DFT results

Calculations on Pt5 S2 Se3 Te5 (space group P3m1, #156) with r2SCAN+D3(BJ)-ATM yield a density of states within about 0.4 eV of the Fermi level of 0.303 states/eV per atom. With r²SCAN, we obtain for Ir substituting for Ni (site 1 of 2) in Ni4ZnO8 (space group R-3m) (1 in 8) (remark: not the ground state; doubtful: the cells may differ in a second way, such as a distortion that only some of them made, so their differences needn't come from the stated change) a density of states within about 0.4 eV of the Fermi level of 0.249 states/eV per atom and a spin polarisation near the Fermi level of 24.51 %. Calculations on a Sb substitutional on Pt in alpha-diplatinum silicide (25% Sb-doped) with HSE12s yield a density of states within about 0.4 eV of the Fermi level of 0.324 states/eV per atom. With SG4, we obtain for Nb substituting for W (site 1 of 3) in Ta3W3Mo (space group Cm) (1 in 12) a density of states within about 0.4 eV of the Fermi level of 0.693 states/eV per atom. With r2SCAN+SOC, we obtain for Mo1 N1 Ta1 (space group P4/nmm, #129) a density of states within about 0.4 eV of the Fermi level of 0.264 states/eV per atom. With mBEEF, we obtain for Eu2Ir3Pt (space group R-3m) a density of states within about 0.4 eV of the Fermi level of 2.139 states/eV per atom, a spin polarisation near the Fermi level of 75.99 % and a largest spin moment on one atom of 6.603 μB. With LDA, we obtain for Al1 Ir1 Rh1 Zn1 (space group F-43m, #216) a density of states within about 0.4 eV of the Fermi level of 0.308 states/eV per atom. With GGA-PBEsol, we obtain for a neutral C interstitial in Rh1 Ti3 Zn2 (space group P4mm, #99) (calculated in a cell of 24 atoms) a density of states within about 0.4 eV of the Fermi level of 0.814 states/eV per atom. Calculations on a neutral Sr vacancy in Ag3 Ga4 In1 Sr2 (space group P-4m2, #115) (calculated in a cell of 30 atoms) with HLE17 yield a density of states within about 0.4 eV of the Fermi level of 0.513 states/eV per atom. Calculations on a Cl substitutional on S in Ba1 Cu3 S3 (space group R-3, #148) (1 of 12 replaced) with HSE (remark: doubtful: the average over energy may be far from the value at the Fermi level itself, and can even change the other way) yield a density of states within about 0.4 eV of the Fermi level of 0.391 states/eV per atom. Calculations on a Cl substitutional on Se (site 2 of 2) in In5 Se6 (space group C2/m, #12) (16.7% Cl-doped) with r2SCAN+SOC yield a density of states within about 0.4 eV of the Fermi level of 0.028 states/eV per atom. With AM05, we obtain for Ga3 V1 Zn3 (space group R-3m, #166) a density of states within about 0.4 eV of the Fermi level of 0.295 states/eV per atom. With optB88-vdW, we obtain for Bi substituting for Si in Ta4SiSe8 (space group F-43m) (1 in 4) a density of states within about 0.4 eV of the Fermi level of 0.553 states/eV per atom. With BEEF-vdW, we obtain for a Mo substitutional on Cr in Ag2 Cr1 Pd9 (space group P4/mmm, #123) (1 of 4 replaced) (remark: not the ground state) a density of states within about 0.4 eV of the Fermi level of 1.047 states/eV per atom, a spin polarisation near the Fermi level of 16.78 % and a largest spin moment on one atom of 2.958 μB. With HISS, we obtain for an O substitutional on F (site 1 of 6) in Ag1 F6 Pd1 (space group P-1, #2) (1 of 36 replaced) (remark: doubtful: the average over energy may be far from the value at the Fermi level itself, and can even change the other way) a density of states within about 0.4 eV of the Fermi level of 0.282 states/eV per atom. Calculations on Mo8 Ta1 W2 (space group C2/m, #12) with GGA-PBEsol yield a density of states within about 0.4 eV of the Fermi level of 0.552 states/eV per atom, a shear modulus (Hill average) of 133.6 GPa, a Young's modulus (Hill average) of 346.1 GPa, a Poisson's ratio (Hill average) of 0.296, a longitudinal speed of sound in a polycrystal of 6.008 km/s and a transverse speed of sound in a polycrystal of 3.235 km/s. Calculations on an Y substitutional on In in Ga1 In6 N7 (space group R-3, #148) (1 of 12 replaced) with GGA-PBEsol yield a density of states within about 0.4 eV of the Fermi level of 0.089 states/eV per atom. With HSE, we obtain for Ga2 Ni1 Rh1 Sr1 (space group I-4m2, #119) a density of states within about 0.4 eV of the Fermi level of 0.332 states/eV per atom. With GFN1-xTB (tight binding), we obtain for a neutral S vacancy (site 2 of 3) in Pd1 S8 Ti4 (space group C2/m, #12) (calculated in a cell of 26 atoms) a density of states within about 0.4 eV of the Fermi level of 1.914 states/eV per atom. With HSE, we obtain for a neutral Ca vacancy in CaAu7 (space group Fm-3m) (32-atom cell) a density of states within about 0.4 eV of the Fermi level of 0.299 states/eV per atom. Calculations on Ba3 Cu3 Si2 (space group R-3m, #166) with BEEF-vdW yield a density of states within about 0.4 eV of the Fermi level of 0.399 states/eV per atom. Calculations on Al4 Co1 Pt3 (space group R3, #146) with r2SCAN+rVV10 yield a density of states within about 0.4 eV of the Fermi level of 0.509 states/eV per atom and an energy of mixing from PtAl and CoAl in the P213 structure of 32.34 meV/atom. Calculations on Ti10TaNbSb4 (space group I-42m) with LDA yield a density of states within about 0.4 eV of the Fermi level of 1.405 states/eV per atom. With GGA-PBEsol, we obtain for a neutral Se interstitial in Cr2GaSe4 (space group Fd-3m) (28-atom cell) a density of states within about 0.4 eV of the Fermi level of 0.328 states/eV per atom, a spin polarisation near the Fermi level of 7.44 %, a net spin moment of the cell of 24.23 μB and a largest spin moment on one atom of 3.005 μB.